First-principles data

At the LDA level, monoclinic AlNbO4 in C2/m (remark: doubtful: it includes the strain energy of another functional's geometry) shows a ΔEf of -3.21 eV per atom.

According to r2SCAN, Zn6SeSTe4 in I222 has a directional harmonic mean hole mass ⟨1/mh*⟩⁻¹ of 0.344 m_e.

According to r2SCAN, HfMoPt4 in Pmmm has a D(E) averaged from about 0.2 eV below to about 0.2 eV above EF of 0.512 states/eV per atom.

According to r2SCAN+rVV10, CaMg5Se6 in C2/m (-0.5% biaxial strain in the (100) plane) has a calculated min. direct gap of 3.245 eV.

According to PBEsol, BaInBO3F2 in P63/m has a lowest zone-center optical phonon frequency (negative if imaginary) of 65.39 cm-1, an average high-frequency dielectric constant of 3.220, a n_avg (long-wavelength limit, mean over directions) of 1.794 and a birefringence (ne − no) of -0.089.

At the PBEsol level, HfVCN in Pmn21 shows a lowest zone-center optical phonon frequency (negative if imaginary) of 62.66 cm-1.

At the PET-OMat-S (machine-learned potential) level, ZnSe in Fm-3m (+1% biaxial strain in the (001) plane) shows a lowest zone-center optical phonon frequency (negative if imaginary) of -72.63 cm-1.

According to SOGGA11, CsRbNa2S2 in P4mm has a calculated VBM–CBM gap of 2.35 eV.

At the PET-OMat-S (machine-learned potential) level, Li3VSe4 in P-43m (remark: without LO-TO splitting) shows a highest Γ-point phonon frequency of 411 cm-1.

According to mBEEF, Si7C in P-4m2 (-1.6% (110) biaxial strain) has a volume of 16.8 Å³ per atom.

At the PBEsol level, MgCuInS3 in Cm shows a Debye temperature from elastic constants of 290.5 K.

At the r2SCAN level, MgTiCuZn in F-43m (+1% (110) biaxial strain) shows a D(E) averaged from about 0.2 eV below to about 0.2 eV above EF of 0.506 states/eV per atom, a mean magnitude of the group velocity on the Fermi surface of 4.363 10⁵ m/s, an energy difference ΔE with respect to the unstrained lattice of 2.066 meV atom⁻¹ and an average in-plane stress (tensile positive) of 2.127 GPa.